Calculated properties

Q: What does PBEsol on HSE06 geometries give for a Fe$_{\mathrm{Si}}$ center in 4H-SiC (4H polytype, charge -2, spin 2, on the hexagonal site of Si, about Cs symmetry, nucleus: C with 3 Si at 1.81 to 1.82 Å and 1 Fe at 2.05 Å, 2.05 Å from the atom with the most spin) (remark: sensitive to the k-mesh)?
A: The A$_{iso}$(¹³C) is -0.36 MHz, the anisotropic ¹³C HFC A$_{aniso}$ (A∥ = A$_{iso}$ + 2A_aniso) is 1.81 MHz and the net spin within the atom's Voronoi cell is 0.087 electrons.